We ran HSE06 on Ag3SiTe4 [Pmn21] (remark: doubtful: it includes the strain energy of another functional's geometry) and found that its formation energy is -0.13 eV atom⁻¹.
When Ba<sub>2</sub>Ag<sub>2</sub>Zn<sub>4</sub>GaPb [C2, no. 5] is calculated with r2SCAN, the N(E) within ~0.4 eV of E<sub>F</sub> is 0.462 states/eV per atom and the E<sub>mix</sub> (ref. BaAgZn<sub>2</sub>Ga and BaAgZn<sub>2</sub>Pb, both Imm2) is -12.93 meV per atom.